First-principles data

Task: estimate the HSE06 hybrid DFT result for a S(Se) center in trigonal Y3Sb2Se in P-3m1 (substituted fraction x = 1/4).
Answer: energy of substitution -0.14 eV

Task: estimate the r2SCAN+D3(BJ) result for Cd substituting for Pd in TiPdAu6 in C2/m (1 in 4) (remark: doubtful: it includes the strain energy of another functional's geometry).
Answer: energy of substitution -0.26 eV

Q: What does MACE-MPA-0 (machine-learned potential) give for a Ga(Zn) center (site 3 of 3) in monoclinic Sr5Zn6 in C2/m (substituted fraction x = 1/18)?
A: The energy of substitution is -0.32 eV.

Q: What does r2SCAN meta-GGA give for an I(Se) center (site 4 of 6) in triclinic TeSe3O in P1 (substituted fraction x = 1/18)?
A: The energy of substitution is 0.26 eV.

Q: What does r2SCAN+D3(BJ)-ATM give for a Si(As) center in monoclinic SrAsH in P21/m (substituted fraction x = 1/16)?
A: The energy of substitution is 2.45 eV.

Q: What does PET-OMAD-S (machine-learned potential) give for a Ge(Tl) center in tetragonal AgCuTl2Cl6 in I4/mmm (substituted fraction x = 1/8) (remark: doubtful: the cell's symmetry or starting geometry may have kept it from a lower structure)?
A: The energy of substitution is 1.42 eV.

Task: estimate the r2SCAN+D3(BJ) result for P substituting for Se (site 6 of 6) in TiSnTaSe6 in P3m1 (1 in 24) (remark: doubtful).
Answer: energy of substitution 0.89 eV

Q: What does DFT (PBEsol) give for a Ni(Rh) center in half-Heusler ScRhTe (substituted fraction x = 1/8)?
A: The energy of substitution is 1.35 eV.

Q: What does HSE06 hybrid DFT give for a Ta(Zr) center in tetragonal Zr2TiSn in P4/mmm (substituted fraction x = 1/16) (remark: doubtful: it includes the strain energy of another functional's geometry)?
A: The energy of substitution is 0.57 eV.

Q: What does r2SCAN+D3(BJ) give for an Y(Te) center (site 3 of 3) in alpha-As2Te3 (substituted fraction x = 1/18) (remark: doubtful)?
A: The energy of substitution is -2.24 eV.

Task: estimate the DFT (PBEsol) result for an In(Pd) center (site 3 of 3) in monoclinic Pd5Sn in C2/m (substituted fraction x = 1/30).
Answer: energy of substitution -0.53 eV

Q: What does HSE06 hybrid DFT give for a Cd(Zn) center (12-fold site) in monoclinic YPd4Zn8 in C2/m (substituted fraction x = 1/16)?
A: The energy of substitution is 0.41 eV.

Q: What does DFT (PBEsol) give for a Gd(Sr) center in scheelite-type SrMoO4 (substituted fraction x = 1/4)?
A: The energy of substitution is 0.10 eV.

Task: estimate the SevenNet-l3i5 (machine-learned potential) result for a Re(Al) center in rhombohedral Ti3AlC in R-3m (substituted fraction x = 1/7).
Answer: energy of substitution 0.91 eV

Q: What does DFT (PBEsol) give for a Sr(Ca) center in cubic CaCu4In in F-43m (substituted fraction x = 1/4)?
A: The energy of substitution is 0.62 eV.

Q: What does optB88-vdW give for Ga substituting for Au in Au2In3Sb in P-4m2 (1 in 8) (remark: doubtful: it includes the strain energy of another functional's geometry)?
A: The energy of substitution is 0.57 eV.

Q: What does optB86b-vdW give for a Te(Bi) center in trigonal CsNa2Bi in P-3m1 (substituted fraction x = 1/8) (remark: doubtful: it includes the strain energy of another functional's geometry)?
A: The energy of substitution is -0.56 eV.

Task: estimate the DFT (PBEsol) result for a Pt(Ni) center in tetragonal Fe2NiB2 in P4/mbm (substituted fraction x = 1/8).
Answer: energy of substitution 0.82 eV

Q: What does rev-vdW-DF2 give for a Sn(Pt) center in 1T-PtSe2 (substituted fraction x = 1/9) (remark: doubtful: it relaxed to a cell whose proportions differ from the given one's by over 8%)?
A: The energy of substitution is 0.24 eV.

Q: What does DFT (PBEsol) give for a Ru(Ta) center in M'-GdTaO4 (substituted fraction x = 1/4)?
A: The energy of substitution is 7.86 eV.

Q: What does r2SCAN meta-GGA give for Co substituting for Cr (next to 8 Cr) in V3Cr5 in Im-3m (1 in 20)?
A: The energy of substitution is 0.36 eV.

Q: What does HSE06 hybrid DFT give for an I(Te) center in tetragonal MgPd5Te in P4/mmm (substituted fraction x = 1/4)?
A: The energy of substitution is 1.54 eV.

Q: What does MACE-MPA-0 (machine-learned potential) give for Lu substituting for Gd (site 1 of 3) in monoclinic Gd2O3 in C2/m (1 in 12)?
A: The energy of substitution is -0.26 eV.

Q: What does r2SCAN meta-GGA give for Hf substituting for Zr (site 2 of 3) in Zr3TiSb2As2 in P3m1 (1 in 12)?
A: The energy of substitution is 0.43 eV.